With r²SCAN, we obtain for the V_Hf^0 defect (site 1 of 3) in hafnium titanium nitride (Hf3TiN4) (No. 25) (32-atom supercell) a density of states within about 0.4 eV of the Fermi energy of 0.280 states/eV per atom.
With r²SCAN, we obtain for scandium zirconium gallium germanide (ScZrGa2Ge2) (No. 38) a density of states within about 0.2 eV of the Fermi energy of 0.366 states/eV per atom.
With GGA-PBEsol, we obtain for Br3 Cs1 I3 Rb1 S1 (No. 160) a harmonic average of the effective mass of holes over crystal directions of 0.839 mₑ, a maximum phonon frequency at Γ (simulation cell) of 280.7 1/cm and a mixing energy relative to Cs2SBr3I3 and Rb2SBr3I3 in the R3m structure of 0.338 meV/atom.
Calculations on Rb2GeSe3 (C2/m) with HSE06@PBE yield a theoretical largest spacing between adjacent energy levels near the Fermi level of 2.358 eV and a theoretical gap between the highest occupied and lowest unoccupied levels of 2.358 eV.
With PET-OMat-S (machine-learned potential), we obtain for C1 Mo1 S1 Ti1 (No. 187) a second-order elastic constant C44 of 105.3 GPa.
Calculations on a (11-20) slab of titanium sulfide (TiS) (No. 187) (film thickness 8.2 Å) with SevenNet-l3i5 (machine-learned potential) yield a surface energy of 1.37 J m-2.
With GGA-PBEsol, we obtain for palladium nickel silicide (PdNiSi2) (No. 26) a V/N of 13.2 Å³/atom.
Calculations on a freestanding sheet of Se1 Te1 Zr1 (No. 156) (4L) with PBE+D3(BJ) yield a density of states within about 0.2 eV of the Fermi energy of 0.254 states/eV per atom.